At the harmonic transition-state theory on rev-vdW-DF2 level, the elementary step SiHI₃* → SiI₃* + H* on the Si-terminated (210) surface of HfSi (cell with b < c < a) (remark: this method missed its lab check on barriers; an adsorbate has partly split; it probably has a faster way to split; only an estimate, as no saddle converged; further bonds break past the saddle) shows a log10 of the forward rate constant in s⁻¹ (200 °C) of 4.2, a log10 of the forward rate constant in s⁻¹ (300 °C) of 5.7, a log10 of the forward rate constant in s⁻¹ (400 °C) of 6.8 and a log10 of the backward rate constant in s⁻¹ (300 °C, per site at unit coverages) of 1.6. According to harmonic transition-state theory on rev-vdW-DF2, the reaction TaF5* → TaF4* + F* on Si-terminated TaSi2(10-12) precovered with 11.8 Si per nm² (1.53 nm² cell) (remark: this method missed its lab check on clean surfaces' barriers; may be too fast, as any rise to the separated fragments isn't counted) has a log10 of the forward rate constant in s⁻¹ (200 °C) of 9.8, a log10 of the forward rate constant in s⁻¹ (300 °C) of 10.2, a log10 of the forward rate constant in s⁻¹ (400 °C) of 10.4 and a log10 of the reaction probability per collision from the gas (300 °C) of -0.1. According to harmonic transition-state theory on rev-vdW-DF2, the reaction TiCpCl* → TiCl* + (Cp)* on Si/Ti-terminated C54-TiSi2(131) (axes a < b < c) (remark: this method missed its lab check on barriers; the saddle has no imaginary mode on a rigid slab; the surface itself rearranges; DFT didn't follow the whole path) has a log10 of the forward rate constant in s⁻¹ (200 °C) of -2.2, a log10 of the forward rate constant in s⁻¹ (300 °C) of 0.4, a log10 of the forward rate constant in s⁻¹ (400 °C) of 2.2 and a log10 of the backward rate constant in s⁻¹ (300 °C, per site at unit coverages) of 7.5. At the harmonic transition-state theory on r2SCAN+rVV10//rev-vdW-DF2 level, the reaction Ru(cymene)(chd)* + O* → Ru(cyclo[C(CH(CH2)(CH3))CHCHC(CH3)CHCH])(chd)* + OH* on Ru(10-15) precovered with 5.9 O per nm² (1.69 nm² cell, chd: 1,3-cyclohexadiene, cymene: p-cymene) (remark: the same calculation in rev-vdW-DF2 missed its lab check on clean surfaces' barriers; the layer rearranges into a higher form than its reference, and a lower one may exist; an adsorbate's ring lies on the surface, and has nearly left its metal; an adsorbed state may be short-lived; it may split as it lands; the barrier may be far too high, as the path may not begin at the reactant's lowest pose; the search may have missed a lower arrangement of the layer; may be too fast, as any rise to the separated fragments isn't counted) shows a log10 of the forward rate constant in s⁻¹ (200 °C, per site at unit coverages) of -4.2, a log10 of the forward rate constant in s⁻¹ (300 °C, per site at unit coverages) of -1.3 and a log10 of the forward rate constant in s⁻¹ (400 °C, per site at unit coverages) of 0.8. According to harmonic transition-state theory on rev-vdW-DF2, the reaction (CH3)2NNH2* → CH3N(CH2)NH2* + H* on Co(0001) (remark: this method missed its lab check on barriers) has a log10 of the forward rate constant in s⁻¹ (200 °C) of 5.8, a log10 of the forward rate constant in s⁻¹ (300 °C) of 7.0, a log10 of the forward rate constant in s⁻¹ (400 °C) of 7.9, a log10 of the backward rate constant in s⁻¹ (300 °C, per site at unit coverages) of 4.9 and a log10 of the reaction probability per collision from the gas (300 °C) of -0.2. At the harmonic transition-state theory on RPBE//rev-vdW-DF2 level, the reaction Pt(CH3)3(Cp)* → Pt(cyclo[CCHCHCHCH])(CH3)3* + H* on Si-terminated PtSi(011) (axes b < a < c) precovered with 17.7 Pt per nm² (simulation cell of 1.58 nm² in the surface plane) (remark: an adsorbed state may be short-lived; the surface itself rearranges; may be too fast, as any rise to the separated fragments isn't counted) shows a log10 of the forward rate constant in s⁻¹ (200 °C) of 4.7, a log10 of the forward rate constant in s⁻¹ (300 °C) of 6.3 and a log10 of the forward rate constant in s⁻¹ (400 °C) of 7.4. According to harmonic transition-state theory on RPBE//rev-vdW-DF2, the reaction SiCl4* → SiCl3* + Cl* on Si-terminated MnP-type RhSi(011) (axes b < a < c) precovered with 20.2 Rh per nm² (1.58 nm² cell) (remark: the saddle is mainly another motion than the bond's breaking; may be too fast, as any rise to the separated fragments isn't counted; the reactant is unbound in this method, so this means little) has a log10 of the forward rate constant in s⁻¹ (200 °C) of 8.5, a log10 of the forward rate constant in s⁻¹ (300 °C) of 9.2 and a log10 of the forward rate constant in s⁻¹ (400 °C) of 9.7. At the harmonic transition-state theory on optB88-vdW//rev-vdW-DF2 level, the reaction CoCp2* → Co(cyclo[CCHCHCHCH])(Cp)* + H* on Co/Si-terminated CoSi(100) precovered with 2.6 N(CH3)2 per nm² (simulation cell of 1.56 nm² in the surface plane) (remark: the same calculation in rev-vdW-DF2 missed its lab check on clean surfaces' barriers; may be too fast, as any rise to the separated fragments isn't counted) shows a log10 of the forward rate constant in s⁻¹ (200 °C) of 9.5, a log10 of the forward rate constant in s⁻¹ (300 °C) of 10.0 and a log10 of the forward rate constant in s⁻¹ (400 °C) of 10.4. At the harmonic transition-state theory on optB88-vdW//rev-vdW-DF2 level, the decomposition of adsorbed MoBr₄ to adsorbed MoBr₃ and adsorbed Br on silicon-terminated tetragonal MoSi₂(112) with 16.9 extra silicon atoms preadsorbed per square nanometer (simulation cell of 1.24 nm² in the surface plane) (remark: the same calculation in rev-vdW-DF2 missed its lab check on clean surfaces' barriers; the surface itself rearranges; the layer rearranges into a lower form than its reference; an adsorbed state may be short-lived; the layer has a lower arrangement that the search missed; the saddle has no imaginary mode on a rigid slab; counts from the reactant's rearranged layer; may be too fast, as any rise to the separated fragments isn't counted) shows a log10 of the forward rate constant in s⁻¹ (200 °C) of 10.9, a log10 of the forward rate constant in s⁻¹ (300 °C) of 11.2 and a log10 of the forward rate constant in s⁻¹ (400 °C) of 11.4. According to harmonic transition-state theory on optB88-vdW//rev-vdW-DF2, the reaction MoOCl3* → MoOCl2* + Cl* on Mo(110) precovered with 10.7 H per nm² (1.12 nm² cell) (remark: the same calculation in rev-vdW-DF2 missed its lab check on clean surfaces' barriers; it may split as it lands; the barrier may be too low, as DFT didn't follow the whole path; may be too fast, as any rise to the separated fragments isn't counted) has a log10 of the forward rate constant in s⁻¹ (200 °C) of 10.4, a log10 of the forward rate constant in s⁻¹ (300 °C) of 10.8 and a log10 of the forward rate constant in s⁻¹ (400 °C) of 11.1. According to harmonic transition-state theory on optB88-vdW//rev-vdW-DF2, the step Rh(acac)3* → Rh(CH₃C(O)CHC(CH₂)O)(acac)2* + H* on the (211) face of rhodium precovered by 0.6 CH₃ adsorbates per nm² (1.78 nm² cell, acac: acetylacetonate) (remark: the same calculation in rev-vdW-DF2 missed its lab check on clean surfaces' barriers; may be too fast, as any rise to the separated fragments isn't counted) has a log10 of the forward rate constant in s⁻¹ (200 °C) of 6.6, a log10 of the forward rate constant in s⁻¹ (300 °C) of 7.4 and a log10 of the forward rate constant in s⁻¹ (400 °C) of 8.0. According to harmonic transition-state theory on r2SCAN+rVV10//rev-vdW-DF2, the reaction Ir(acac)(CO)2* → Ir(CO)2* + acac* on Ir(211) precovered with 1.6 acac per nm² (1.82 nm² cell, acac: acetylacetonate) (remark: the same calculation in rev-vdW-DF2 missed its lab check on clean surfaces' barriers; the layer rearranges into a higher form than its reference, and a lower one may exist; the layer has a lower arrangement that the search missed; the barrier may be too high, as the path starts above the reactants' lowest state; the search may have missed a lower arrangement of the layer; may be too fast, as any rise to the separated fragments isn't counted) has a log10 of the forward rate constant in s⁻¹ (200 °C) of 8.8, a log10 of the forward rate constant in s⁻¹ (300 °C) of 9.4 and a log10 of the forward rate constant in s⁻¹ (400 °C) of 9.8.